Calculated properties

We ran DFT (r2SCAN) on B_Si in GeSiSn (space group #164) (1 of 8 replaced) (remark: doubtful: it includes the strain energy of another functional's geometry) and found that its substitution energy is 1.4 eV.
When the (010) surface of VPtNi (space group Imm2) (9.1 Å film) is calculated with DFT (PBE), the work function is 4.6 eV.
We ran vdW-DF-cx on the (001) surface of YNbO4 (space group P2/c) (10.6 Å film) and found that its ionization potential is 7.3 eV.
We ran DFT (PBEsol) on L11 CuNi(112̄0) surface (space group #166) (film 7.4 angstroms in thickness) and found that its work function is 4.5 eV.